Within r²SCAN+rVV10, a free-standing (100)-cut membrane of rutile-structured TiO2 (P42/mnm) comprising 6 cationic layers (under +2% biaxial strain, clean surfaces) (remark: not checked against measurements; these methods wrongly put other TiO2 phases below rutile) is found to have an energy relative to the bulk rutile (P42/mnm) phase without strain of 351.4 meV per cation and an energy of the equally strained crystal that it was cut from relative to the bulk rutile (P42/mnm) phase without strain of 27.0 meV per cation.